formula, space group, system, method, lattice strain perpendicular to the (0001) planes [%]
titanium tin nitride (Ti2SnN), #194, +1% isotropic strain within the (0001) plane, DFT (r2SCAN), -0.695